Relaxed structures from a DFT study of interstitial H in amorphous In-Sn-Zn oxide (In:Sn:Zn = 1:1:1)

They can include metastable forms and reference structures, such as a clean host or a free molecule. Learned potentials proposed many of the starting structures, and made any amorphous part.

A periodic cell (HIn20O90Sn20Zn20, charge +1), relaxed in HSE06:
151
Lattice="12.4666 0 0 0 12.4666 0 0 0 12.4666" pbc="T T T"
Sn 5.722 3.134 0.033
In 11.949 2.112 0.056
In 2.625 8.166 0.089
O 12.246 10.765 0.086
O 7.174 9.66 0.212
Zn 0.874 5.497 0.349
Sn 10.27 11.01 0.261
O 11.412 5.436 0.681
O 8.897 6.606 0.733
O 5.737 12.151 0.712
Zn 1.285 11.774 0.763
O 4.128 2.143 0.895
O 5.333 4.891 0.993
Sn 10.918 7.366 1.078
Zn 2.222 2.557 1.197
O 0.503 7.722 1.183
Zn 7.803 8.13 1.201
In 8.848 1.455 1.307
O 8.728 11.763 1.338
O 10.503 2.691 1.414
O 10.192 9.295 1.426
O 6.786 2.225 1.536
O 0.859 1.123 1.572
Zn 3.497 5.482 1.723
O 1.722 4.408 1.756
Zn 6.939 5.459 1.948
O 2.02 10.3 1.916
Sn 6.83 10.832 1.872
O 3.071 7.498 2.149
Sn 5.318 1.04 2.323
In 10.323 4.586 2.259
O 6.447 7.205 2.476
Zn 4.769 8.236 2.583
O 4.993 10.123 2.608
O 8.265 4.421 2.744
O 3.559 0.366 2.849
Sn 1.362 8.424 2.845
O 7.812 9.415 2.905
O 10.604 6.667 2.951
Zn 9.731 9.813 3.297
Sn 3.297 10.971 3.375
O 6.496 12.185 3.416
O 8.867 1.475 3.476
O 11.878 4.011 3.623
In 0.723 1.14 3.706
Sn 1.316 4.701 3.719
O 11.572 12.314 3.743
O 5.419 2.526 3.751
O 3.373 4.95 3.777
O 12.175 9.16 3.788
O 0.841 6.674 3.895
O 2.047 2.728 3.993
In 7.597 2.999 4.084
O 2.554 9.249 4.228
In 7.139 7.998 4.33
Sn 11.463 7.402 4.647
O 1.706 11.922 4.567
O 4.963 7.965 4.695
Sn 10.037 0.57 4.778
Sn 3.865 3.059 4.829
O 9.673 8.367 4.779
Zn 0 10.834 4.807
O 9.391 11.152 4.753
Zn 4.232 6.199 5.004
O 9.418 3.62 5.274
O 4.305 10.96 5.287
Zn 6.312 11.284 5.265
O 11.785 1.854 5.539
Sn 11.369 3.922 5.58
O 7.091 6.384 5.715
O 0.875 4.548 5.795
O 10.774 5.875 5.811
Sn 3.677 9.043 5.867
O 7.164 9.435 5.896
O 4.604 4.535 5.96
O 7.023 3.024 6.082
Zn 8.906 5.977 6.179
O 3.644 1.707 6.272
In 9.306 9.727 6.288
O 3.151 7.077 6.442
O 0.088 7.782 6.36
In 2.774 12.209 6.401
O 9.171 1.02 6.529
O 11.77 10.511 6.644
O 2.235 10.1 6.803
Sn 8.833 2.955 7.128
Sn 6.244 4.662 7.08
In 1.2 6.098 7.123
O 6.462 11.825 7.231
O 8.929 7.781 7.433
In 6.827 8.003 7.48
O 10.813 3.454 7.581
O 4.754 9.019 7.65
Sn 0.65 9.273 7.63
O 1.212 0.384 7.671
In 12.254 1.819 7.742
O 8.181 4.814 7.698
Zn 8.135 0.049 7.944
O 5.634 6.37 8.04
O 9.233 10.796 8.012
Zn 4.162 2.133 8.084
O 3.794 11.939 8.307
O 5.541 3.379 8.429
Sn 3.761 7.082 8.435
In 10.468 7.152 8.546
O 1.831 7.852 8.463
Sn 5.414 10.804 8.55
O 12.154 6.028 8.607
In 11.16 11.224 8.594
O 2.635 5.387 8.775
O 8.364 2.145 8.921
O 0.675 3.268 8.912
O 11.499 8.909 8.874
O 10.954 0.724 9.047
O 6.896 9.318 9.215
O 0.647 10.752 9.347
In 2.098 12.294 9.516
O 2.964 1.863 9.591
In 11.492 4.36 9.714
Zn 6.747 2.848 9.805
Zn 8.495 10.294 9.816
Zn 1.14 6.749 10.016
O 8.144 12.221 9.996
O 9.884 5.867 10.113
Sn 2.163 3.725 10.193
O 4.305 7.569 10.245
Sn 9.551 1.283 10.455
O 5.431 11.057 10.523
O 10.147 10.387 10.824
O 10.753 2.866 10.885
O 0.772 5.073 10.91
In 12.19 9.466 10.908
O 5.58 1.72 11.045
O 1.381 8.352 11.01
O 4.001 3.957 11.076
H 10.706 6.988 11.085
In 5.868 8.912 11.15
O 6.914 4.228 11.249
Zn 6.756 0.169 11.379
Zn 3.626 1.459 11.437
In 4.804 5.842 11.391
In 8.274 5.8 11.372
O 6.587 6.976 11.534
O 10.973 7.801 11.568
O 2.636 12.179 11.62
O 8.15 1.658 11.819
O 1.436 2.572 11.808
O 10.603 0.475 12.107
Zn 4.219 11.175 12.178
O 2.951 6.136 12.373
O 4.291 9.302 12.462

A periodic cell (HIn20O90Sn20Zn20, charge -1), relaxed in r2SCAN:
151
Lattice="12.4666 0 0 0 12.4666 0 0 0 12.4666" pbc="T T T"
In 2.702 8.279 0.046
O 4.375 9.382 0.023
Sn 5.555 3.177 0.12
O 7.204 9.723 0.198
O 11.425 5.461 0.312
O 9.086 7.247 0.308
Sn 10.239 11.093 0.279
Zn 1.024 5.662 0.377
O 5.693 12.09 0.733
Sn 10.983 7.536 0.766
Zn 1.376 11.731 0.775
O 4.051 2.047 0.995
In 8.768 1.682 1.123
Zn 2.212 2.62 1.144
O 0.615 7.626 1.058
Zn 7.641 8.069 1.171
O 10.606 2.68 1.279
O 8.388 4.595 1.274
O 5.301 4.789 1.289
O 8.65 11.909 1.253
O 10.478 9.455 1.446
O 0.909 1.1 1.461
O 6.703 2.139 1.473
Zn 3.572 5.515 1.647
O 1.802 4.475 1.703
O 2.038 10.15 1.864
Sn 6.871 10.825 1.872
In 10.37 4.643 1.953
O 3.166 7.44 2.162
Sn 5.238 0.96 2.333
Zn 6.856 5.121 2.438
O 6.614 7.079 2.564
O 3.459 0.15 2.68
O 10.654 6.686 2.671
Zn 4.901 8.05 2.679
O 5.082 9.962 2.685
Sn 1.421 8.302 2.815
O 7.936 9.418 2.843
O 8.748 1.565 3.294
Zn 9.862 9.788 3.269
O 11.864 4.107 3.384
Sn 3.347 10.815 3.358
O 6.462 12.12 3.448
O 11.487 12.072 3.367
In 0.652 1.02 3.547
Sn 1.339 4.636 3.687
O 12.2 9.008 3.702
O 0.847 6.59 3.791
O 5.264 2.282 3.855
O 2.017 2.638 3.858
O 3.36 4.9 3.92
In 7.412 3.121 4.019
In 7.341 8.061 4.334
O 2.576 9.151 4.26
Sn 9.974 0.516 4.452
Sn 11.437 7.237 4.506
O 1.622 11.834 4.541
Zn 12.394 10.746 4.559
O 9.415 11.07 4.721
H 7.548 5.56 4.797
O 5.113 7.88 4.772
O 9.708 8.3 4.786
O 11.638 1.716 4.926
Sn 3.768 3.022 4.877
O 9.332 3.579 5.094
Zn 4.283 6.131 5.131
Sn 11.311 3.703 5.29
O 4.275 10.957 5.306
Zn 6.318 11.299 5.274
O 7.535 6.268 5.476
O 0.782 4.383 5.703
O 10.821 5.707 5.707
Sn 3.766 9.019 5.889
O 7.288 9.413 5.972
O 6.981 2.888 6.129
O 4.611 4.442 6.082
O 9.225 0.943 6.305
O 3.463 1.668 6.316
O 0.068 7.529 6.263
In 9.471 9.682 6.356
O 11.82 10.31 6.399
In 2.566 12.183 6.402
O 3.237 7.136 6.48
Zn 9.172 6.041 6.649
O 2.231 9.97 6.918
Sn 8.871 2.859 6.963
O 6.495 11.873 7.204
O 10.89 3.292 7.276
Sn 6.225 4.435 7.266
In 0.447 5.673 7.343
Sn 0.62 8.962 7.51
In 6.861 8.111 7.642
O 4.857 9.139 7.636
O 0.903 0.52 7.69
O 8.203 4.685 7.698
O 8.973 7.773 7.69
Zn 8.226 0.066 7.777
O 5.722 6.364 7.848
O 9.453 10.961 7.995
In 11.547 11.564 8.042
Zn 4.151 1.96 8.101
O 3.756 12.077 8.242
In 12.273 2.254 8.429
Sn 3.717 6.978 8.415
O 1.076 3.863 8.544
O 1.625 7.335 8.459
Sn 5.403 10.897 8.532
O 5.571 3.123 8.586
O 8.369 1.961 8.732
O 11.52 8.989 8.766
O 11.633 6.025 8.911
O 10.97 0.729 9.072
O 0.682 10.852 9.243
O 3.504 5.23 9.331
O 6.994 9.478 9.27
In 10.19 7.458 9.427
In 2.077 12.335 9.535
O 2.846 1.899 9.577
Zn 8.654 10.446 9.771
Zn 6.868 2.735 9.993
O 4.464 7.716 10.07
Sn 2.234 3.855 10.228
O 8.144 12.262 10.239
O 9.349 5.733 10.318
Zn 0.825 7.063 10.257
Sn 9.544 1.347 10.355
O 11.167 2.81 10.508
O 5.332 11.126 10.493
In 11.227 4.876 10.679
In 12.232 9.726 10.789
O 0.898 5.247 10.932
O 1.587 8.735 10.89
O 10.082 10.168 10.986
In 4.764 5.795 11.139
O 5.579 1.65 11.159
O 6.478 4.357 11.171
O 11.456 7.729 11.213
In 5.928 8.93 11.16
Zn 6.617 0.024 11.393
Zn 3.593 1.528 11.437
O 3.818 3.775 11.504
O 8.301 2.306 11.556
O 2.627 12.228 11.628
O 1.38 2.614 11.726
O 6.422 7 11.84
In 8.047 5.62 11.908
O 10.449 0.558 12.038
Zn 4.167 11.214 12.186
O 3.052 6.257 12.289
In 12.007 1.951 12.434
O 12.254 11.055 12.416

A periodic cell (HIn20O90Sn20Zn20, charge -1), relaxed in HSE06:
151
Lattice="12.4666 0 0 0 12.4666 0 0 0 12.4666" pbc="T T T"
In 2.71 8.299 0.038
Sn 5.563 3.189 0.13
O 12.279 10.918 0.12
O 7.17 9.699 0.233
O 11.417 5.458 0.291
O 9.09 7.283 0.285
Sn 10.279 11.059 0.299
Zn 1.013 5.676 0.363
O 5.769 12.148 0.723
Sn 10.983 7.532 0.761
Zn 1.415 11.749 0.77
O 4.048 2.08 1.004
Zn 2.186 2.614 1.148
O 0.611 7.636 1.057
In 8.729 1.6 1.231
O 8.396 4.633 1.21
Zn 7.725 8.115 1.247
O 10.548 2.617 1.3
O 5.294 4.805 1.272
O 8.698 11.868 1.27
O 0.877 1.105 1.486
O 6.68 2.178 1.521
O 10.422 9.42 1.477
Zn 3.556 5.519 1.608
O 1.793 4.483 1.698
In 10.358 4.617 1.897
O 2.057 10.122 1.872
Sn 6.849 10.835 1.868
O 3.174 7.448 2.145
Sn 5.223 0.974 2.324
Zn 6.874 5.116 2.416
O 3.466 0.114 2.616
O 10.653 6.663 2.628
O 6.633 7.093 2.564
O 5.061 9.977 2.645
Zn 4.912 8.062 2.667
Sn 1.436 8.3 2.811
O 7.894 9.456 2.889
O 11.846 4.088 3.349
Zn 9.82 9.829 3.292
Sn 3.341 10.809 3.348
O 8.712 1.51 3.375
O 6.431 12.128 3.433
O 11.47 12.089 3.466
In 0.625 1.02 3.573
Sn 1.312 4.629 3.671
O 12.239 8.995 3.722
O 0.834 6.579 3.753
O 5.225 2.243 3.882
O 1.988 2.639 3.866
O 3.314 4.891 3.94
In 7.395 3.13 4.055
O 2.594 9.149 4.271
Sn 11.42 7.224 4.443
In 7.307 8.064 4.352
O 1.645 11.841 4.534
Sn 9.964 0.532 4.551
Zn 12.411 10.739 4.59
H 7.571 5.561 4.776
O 5.101 7.898 4.754
O 9.728 8.317 4.762
O 9.397 11.093 4.778
Sn 3.745 3.032 4.862
O 11.631 1.737 4.979
O 9.311 3.496 5.119
Zn 4.266 6.141 5.114
Sn 11.261 3.732 5.247
O 4.26 10.973 5.3
Zn 6.279 11.426 5.281
O 7.516 6.263 5.452
O 10.721 5.704 5.57
O 0.726 4.386 5.684
Sn 3.792 9.037 5.898
O 4.63 4.445 6.041
O 7.32 9.338 6.018
O 6.99 2.878 6.164
O 0.011 7.417 6.237
O 3.427 1.699 6.312
In 9.463 9.656 6.348
O 9.21 0.949 6.407
O 11.864 10.286 6.436
In 2.586 12.177 6.396
O 3.265 7.164 6.477
Zn 9.164 6.081 6.633
Sn 8.873 2.874 7.017
O 2.224 9.924 6.951
Sn 6.24 4.462 7.217
O 6.52 11.856 7.206
O 10.901 3.359 7.251
In 0.442 5.595 7.371
Sn 0.626 8.85 7.395
O 0.945 0.446 7.625
O 4.893 9.182 7.62
O 8.196 4.724 7.658
O 9.015 7.778 7.727
In 6.876 8.103 7.687
O 5.721 6.37 7.817
Zn 8.272 12.464 7.86
O 9.52 10.858 8.009
Zn 4.104 2.072 8.075
In 11.561 11.489 8.145
In 12.326 2.172 8.16
O 3.739 12.033 8.243
Sn 3.713 6.934 8.396
O 1.62 7.251 8.402
Sn 5.417 10.913 8.539
O 5.534 3.207 8.55
O 1.033 3.8 8.556
O 11.699 9.005 8.805
O 10.932 0.821 8.911
O 8.403 2.18 8.862
O 11.627 6.017 8.903
O 3.461 5.205 9.317
O 7 9.439 9.309
In 10.252 7.491 9.432
O 2.844 1.923 9.571
O 0.531 11.174 9.587
In 2.122 12.38 9.565
Zn 8.675 10.4 9.791
Zn 6.82 2.79 9.945
O 4.464 7.69 10.02
O 8.19 12.271 9.962
Sn 2.196 3.84 10.244
Zn 0.837 7.061 10.223
Sn 9.586 1.344 10.346
O 9.367 5.787 10.321
O 5.446 11.21 10.473
O 11.029 2.825 10.664
In 11.209 4.865 10.66
O 0.877 5.239 10.912
O 1.618 8.714 10.858
In 12.289 9.723 10.87
O 10.097 10.136 11.015
O 5.548 1.709 11.138
In 4.739 5.779 11.115
O 6.527 4.325 11.194
O 11.476 7.737 11.219
In 5.933 8.913 11.163
Zn 6.773 0.202 11.342
Zn 3.597 1.562 11.451
O 3.806 3.801 11.499
O 8.184 1.863 11.671
O 1.35 2.612 11.733
O 2.684 12.251 11.654
O 6.385 6.971 11.765
O 10.574 0.446 11.924
In 8.04 5.683 11.881
Zn 4.284 11.279 12.143
O 3.039 6.283 12.266
In 11.972 1.936 12.447
O 4.354 9.422 12.398

A periodic cell (HIn20O90Sn20Zn20, charge -1), relaxed in r2SCAN:
151
Lattice="12.4666 0 0 0 12.4666 0 0 0 12.4666" pbc="T T T"
In 11.939 2.004 0.028
Sn 5.614 3.145 0.078
O 4.383 9.411 0.058
O 12.226 10.866 0.226
O 7.174 9.692 0.253
Sn 10.228 11.02 0.32
O 11.331 5.386 0.365
Zn 0.964 5.658 0.407
O 9.024 7.043 0.457
H 8.053 4.568 0.625
Sn 10.947 7.458 0.769
Zn 1.349 11.783 0.777
O 5.758 12.167 0.755
O 4.109 2.062 1.014
O 0.572 7.622 1.025
Zn 2.238 2.614 1.099
In 8.777 1.492 1.178
O 10.439 2.742 1.248
O 5.307 4.79 1.199
Zn 7.822 8.191 1.29
O 8.649 11.811 1.284
O 0.893 1.151 1.498
O 10.284 9.33 1.456
O 6.772 2.227 1.553
Zn 3.571 5.511 1.642
O 1.788 4.454 1.682
O 2.008 10.272 1.943
Sn 6.824 10.831 1.919
Zn 6.96 5.351 1.964
In 10.265 4.62 2.126
O 3.148 7.494 2.064
Sn 5.283 1.015 2.376
O 6.567 7.151 2.519
Zn 4.864 8.154 2.606
O 10.667 6.656 2.663
Sn 1.417 8.36 2.748
O 5.015 10.061 2.68
O 3.516 0.29 2.894
O 8.325 4.552 2.991
O 7.86 9.436 2.952
O 8.809 1.356 3.318
Zn 9.811 9.752 3.308
O 11.907 3.996 3.386
Sn 3.3 10.895 3.42
O 11.547 12.141 3.431
O 6.467 12.155 3.495
In 0.725 1.049 3.61
Sn 1.35 4.652 3.665
O 0.854 6.607 3.742
O 12.185 9.009 3.703
O 5.406 2.471 3.809
O 3.381 4.947 3.823
O 2.075 2.682 3.894
In 7.594 2.92 4.036
O 2.547 9.164 4.268
In 7.279 7.935 4.391
Sn 11.421 7.209 4.463
Sn 10.07 0.521 4.605
Zn 12.391 10.752 4.582
O 1.648 11.838 4.602
O 5.054 7.934 4.688
O 9.665 8.239 4.775
O 9.53 11.054 4.76
Sn 3.845 3.076 4.85
Zn 4.24 6.197 5.044
O 11.774 1.676 5.121
O 9.451 3.241 5.111
Sn 11.354 3.687 5.317
Zn 6.348 11.243 5.315
O 4.271 10.966 5.355
O 10.672 5.639 5.517
O 0.8 4.423 5.704
O 7.24 6.454 5.923
Sn 3.759 9.028 5.89
O 7.276 9.448 5.938
O 4.643 4.542 6.002
O 7.035 3.022 6.054
O 3.512 1.718 6.294
O 12.415 7.386 6.268
In 9.451 9.653 6.346
O 9.166 0.895 6.408
O 11.851 10.282 6.433
In 2.629 12.196 6.449
Zn 9.117 6.092 6.544
O 3.263 7.14 6.48
Sn 8.885 2.851 7.028
O 2.219 9.93 6.977
Sn 6.329 4.673 7.107
O 10.92 3.365 7.318
O 6.499 11.85 7.25
In 0.5 5.583 7.417
Sn 0.619 8.848 7.37
In 6.886 8.017 7.557
O 4.861 9.087 7.636
O 0.955 0.412 7.69
O 8.295 4.705 7.685
O 9.073 7.833 7.677
Zn 8.243 12.447 7.894
O 9.49 10.85 8.031
Zn 4.095 2.237 8.053
O 5.683 6.364 8.142
In 11.55 11.432 8.215
In 12.296 2.133 8.26
O 3.725 11.947 8.296
O 5.573 3.321 8.398
Sn 3.707 7.018 8.44
O 1.609 7.277 8.4
O 1.021 3.781 8.573
Sn 5.418 10.841 8.558
O 8.332 2.071 8.825
O 11.732 9.087 8.829
O 10.849 0.785 8.908
O 11.688 6.067 8.954
O 3.376 5.242 9.335
O 6.985 9.384 9.257
In 10.263 7.542 9.374
O 2.865 1.928 9.536
In 2.117 12.373 9.594
Zn 6.735 2.755 9.809
Zn 8.637 10.339 9.779
O 0.415 11.333 9.807
O 8.174 12.21 10.051
O 9.363 5.822 10.218
Zn 0.778 7.03 10.205
O 4.247 7.786 10.175
Sn 2.164 3.834 10.265
Sn 9.544 1.322 10.367
O 5.422 11.122 10.525
O 11.028 2.808 10.623
In 11.168 4.873 10.694
O 1.571 8.688 10.828
In 12.268 9.713 10.935
O 6.428 4.29 11.042
O 0.831 5.231 10.966
In 4.715 5.717 11.034
O 10.072 10.128 11.01
O 5.558 1.656 11.08
O 11.402 7.717 11.229
In 5.914 8.928 11.163
Zn 6.739 0.133 11.35
Zn 3.612 1.548 11.419
O 3.785 3.702 11.491
O 8.147 1.916 11.665
O 1.323 2.58 11.718
In 7.971 5.686 11.669
O 6.344 6.956 11.654
O 2.687 12.262 11.708
O 10.501 0.481 12.046
Zn 4.251 11.258 12.21
O 3.046 6.153 12.272
In 2.817 8.181 12.33

A periodic cell (HIn20O90Sn20Zn20, charge -1), relaxed in HSE06:
151
Lattice="12.4666 0 0 0 12.4666 0 0 0 12.4666" pbc="T T T"
In 11.915 2.01 0.056
Sn 5.601 3.141 0.085
O 12.23 10.877 0.17
O 7.139 9.682 0.257
Sn 10.241 11.022 0.304
O 11.311 5.394 0.38
Zn 0.939 5.66 0.427
O 9.015 7.052 0.485
H 8.078 4.556 0.606
Sn 10.935 7.467 0.783
Zn 1.346 11.781 0.771
O 5.762 12.17 0.752
O 4.106 2.057 1.015
Zn 2.227 2.613 1.091
O 0.553 7.618 1.051
In 8.768 1.481 1.2
O 5.3 4.771 1.215
O 10.425 2.726 1.294
Zn 7.794 8.191 1.297
O 8.66 11.799 1.274
O 0.882 1.15 1.515
O 6.762 2.217 1.543
O 10.31 9.352 1.458
Zn 3.56 5.506 1.63
O 1.786 4.459 1.698
Sn 6.816 10.832 1.905
Zn 6.939 5.345 1.998
O 3.139 7.503 2.05
O 1.998 10.274 1.958
In 10.255 4.625 2.126
Sn 5.284 1.008 2.365
O 6.559 7.151 2.541
Zn 4.847 8.156 2.635
O 5.003 10.063 2.65
O 10.671 6.659 2.671
Sn 1.418 8.359 2.752
O 3.534 0.276 2.893
O 8.317 4.509 2.974
O 7.845 9.444 2.952
O 8.806 1.338 3.348
Zn 9.791 9.764 3.312
O 11.905 4.02 3.387
Sn 3.304 10.89 3.413
O 6.459 12.145 3.473
O 11.562 12.15 3.481
In 0.73 1.049 3.625
Sn 1.347 4.654 3.677
O 0.859 6.607 3.748
O 12.212 9.004 3.723
O 5.409 2.454 3.81
O 3.367 4.938 3.847
O 2.068 2.687 3.917
In 7.603 2.904 4.054
O 2.571 9.159 4.254
In 7.263 7.953 4.396
Sn 11.433 7.216 4.463
Sn 10.08 0.525 4.625
Zn 12.414 10.747 4.609
O 1.67 11.849 4.608
O 5.045 7.941 4.699
Sn 3.852 3.074 4.836
O 9.686 8.253 4.781
O 9.542 11.065 4.783
O 11.77 1.702 5.118
O 9.45 3.251 5.121
Zn 4.239 6.192 5.062
Sn 11.343 3.709 5.301
O 4.266 10.957 5.346
Zn 6.34 11.241 5.31
O 10.671 5.653 5.503
O 0.776 4.434 5.71
O 7.238 6.47 5.908
Sn 3.752 9.029 5.897
O 7.288 9.444 5.937
O 4.676 4.525 5.978
O 7.058 3.02 6.063
O 3.519 1.735 6.289
O 12.412 7.386 6.277
In 9.452 9.649 6.347
O 9.208 0.917 6.437
In 2.66 12.203 6.438
Zn 9.109 6.118 6.522
O 3.277 7.145 6.494
O 11.871 10.284 6.462
Sn 8.901 2.869 7.038
O 2.212 9.897 6.965
Sn 6.342 4.673 7.094
O 6.506 11.845 7.248
O 10.934 3.373 7.3
In 0.473 5.579 7.424
Sn 0.615 8.837 7.388
In 6.877 8.021 7.555
O 4.883 9.113 7.612
O 0.985 0.421 7.66
O 8.298 4.721 7.66
O 9.058 7.84 7.689
Zn 8.252 12.448 7.885
O 9.517 10.851 8.017
In 12.341 2.127 8.146
Zn 4.082 2.284 8.052
O 5.675 6.36 8.101
In 11.551 11.449 8.208
O 3.722 11.924 8.284
O 5.591 3.334 8.386
Sn 3.696 6.972 8.436
O 1.604 7.246 8.393
Sn 5.423 10.843 8.544
O 1.009 3.778 8.583
O 11.721 9.025 8.831
O 8.379 2.135 8.853
O 10.939 0.814 8.956
O 11.674 6.037 8.971
O 3.371 5.213 9.344
O 6.981 9.378 9.257
In 10.258 7.512 9.369
O 2.847 1.931 9.528
In 2.123 12.369 9.575
O 0.487 11.222 9.699
Zn 6.743 2.786 9.811
Zn 8.638 10.357 9.762
O 8.203 12.239 9.991
O 4.256 7.758 10.137
O 9.351 5.83 10.246
Zn 0.758 7.012 10.2
Sn 2.135 3.826 10.282
Sn 9.567 1.336 10.371
O 5.456 11.143 10.496
O 10.956 2.839 10.725
In 11.148 4.877 10.723
O 1.544 8.648 10.858
In 12.258 9.695 10.911
O 0.816 5.221 10.985
In 4.706 5.709 11.033
O 10.068 10.143 11.005
O 5.561 1.679 11.077
O 6.413 4.295 11.069
In 5.905 8.922 11.146
O 11.369 7.72 11.246
Zn 6.772 0.171 11.329
Zn 3.617 1.557 11.398
O 3.759 3.694 11.498
O 6.331 6.955 11.64
O 8.147 1.838 11.684
O 1.29 2.582 11.729
In 7.96 5.703 11.69
O 2.688 12.27 11.676
O 10.517 0.476 12.043
Zn 4.274 11.277 12.169
O 3.056 6.158 12.266
In 2.812 8.173 12.333
O 4.354 9.422 12.451

A periodic cell (HIn20O90Sn20Zn20, charge -1), relaxed in r2SCAN:
151
Lattice="12.4666 0 0 0 12.4666 0 0 0 12.4666" pbc="T T T"
In 11.868 2.113 0.094
Sn 6.678 3.27 0.052
Zn 0.971 5.551 0.271
O 7.221 9.702 0.31
O 12.243 10.841 0.347
Sn 10.252 11.015 0.341
O 9.079 7.159 0.403
O 11.321 5.363 0.529
O 8.169 4.604 0.555
Zn 1.413 11.828 0.739
O 5.77 12.225 0.72
Sn 10.988 7.509 0.84
O 5.395 4.835 0.897
O 4.088 2.219 0.968
Zn 2.203 2.515 1.058
O 0.555 7.584 1.071
In 8.92 1.349 1.397
Zn 8.045 8.336 1.432
O 8.707 11.738 1.412
O 0.832 1.134 1.529
O 10.467 2.701 1.499
O 10.234 9.35 1.544
O 1.662 4.364 1.653
Zn 3.563 5.312 1.68
O 6.901 2.201 1.771
O 2.05 10.247 1.891
Sn 6.775 10.877 1.933
Zn 6.981 5.46 1.973
O 3.18 7.495 2.051
In 10.001 4.627 2.187
Sn 5.175 1.099 2.255
O 6.617 7.247 2.508
O 4.953 10.054 2.531
O 10.584 6.675 2.699
Zn 4.874 8.149 2.664
Sn 1.423 8.38 2.74
O 3.443 0.304 2.843
O 7.822 9.534 3.062
O 8.164 4.651 3.258
Zn 9.762 9.901 3.395
Sn 3.306 10.901 3.394
O 8.736 1.251 3.498
O 11.771 4.05 3.487
O 6.331 12.182 3.473
In 0.765 1.056 3.646
Sn 1.233 4.655 3.608
O 3.308 4.953 3.71
O 0.816 6.624 3.721
O 12.197 9.073 3.712
O 11.527 12.325 3.666
O 5.314 2.467 3.785
O 1.989 2.717 3.921
In 7.495 2.861 4.024
O 2.593 9.144 4.229
In 7.289 7.964 4.436
Sn 11.409 7.276 4.473
O 1.645 11.815 4.585
O 5.044 7.926 4.718
Zn 12.362 10.783 4.679
Sn 10.052 0.642 4.832
Sn 3.773 3.072 4.818
O 9.668 8.322 4.818
O 9.522 11.147 4.888
Zn 4.125 6.218 4.953
O 9.495 3.072 5.163
O 4.282 10.927 5.333
Zn 6.316 11.292 5.327
Sn 11.294 3.851 5.439
O 11.861 1.787 5.52
O 10.581 5.74 5.539
O 0.791 4.479 5.719
O 4.636 4.574 5.846
O 7.243 6.492 5.949
Sn 3.723 9 5.915
O 7.253 9.458 6.001
O 6.992 3.015 6.056
O 0.093 7.466 6.192
O 3.411 1.728 6.268
In 9.434 9.693 6.421
O 3.163 7.083 6.457
O 11.762 10.322 6.523
In 2.626 12.13 6.454
O 9.143 0.901 6.626
Zn 9.095 6.171 6.652
O 2.179 9.965 6.857
Sn 6.288 4.751 6.978
Sn 8.774 2.861 7.091
In 1.01 5.784 7.323
O 6.464 11.838 7.28
Sn 0.592 8.934 7.38
O 10.724 3.475 7.496
In 6.853 8.066 7.614
O 0.947 0.176 7.687
In 12.215 1.848 7.69
O 8.206 4.736 7.693
O 4.77 9.031 7.726
O 9.051 7.864 7.784
Zn 3.963 2.329 8.005
O 5.631 6.376 8.049
Zn 8.181 12.392 8.017
O 9.427 10.81 8.158
O 5.404 3.476 8.284
O 3.649 11.859 8.293
Sn 3.695 6.905 8.453
O 1.716 7.61 8.505
In 11.47 11.367 8.459
O 2.669 5.129 8.579
O 11.849 6.197 8.607
Sn 5.363 10.85 8.614
O 0.53 3.479 8.678
O 11.771 9.147 8.914
O 10.856 0.829 8.968
O 8.27 2.194 8.957
In 10.403 7.544 9.399
O 6.879 9.434 9.353
O 2.819 1.884 9.476
In 11.197 4.439 9.519
Zn 6.585 2.93 9.624
In 2.135 12.389 9.683
Zn 8.563 10.348 9.918
O 0.419 11.372 9.99
Sn 1.906 3.714 10.114
O 8.211 12.279 10.118
O 9.645 5.755 10.171
Zn 0.809 7.015 10.227
O 4.36 7.241 10.304
Sn 9.526 1.377 10.438
O 5.406 11.535 10.444
O 6.58 4.534 10.84
O 0.648 5.184 10.832
O 10.736 2.942 10.87
O 3.629 3.744 11.036
O 1.664 8.628 10.962
O 10.098 10.15 11.032
In 12.385 9.688 11.065
O 5.755 1.974 11.157
Zn 6.708 0.256 11.344
In 4.686 5.431 11.321
O 11.469 7.747 11.285
In 6.23 8.477 11.28
In 8.036 6.051 11.41
Zn 3.831 1.78 11.474
O 1.222 2.573 11.719
O 2.79 12.339 11.759
O 8.174 1.878 11.925
O 10.482 0.502 12.128
H 10.926 5.123 12.144
Zn 4.333 11.196 12.072
O 4.541 9.319 12.17
O 2.942 6.036 12.376
In 2.946 8.103 12.409
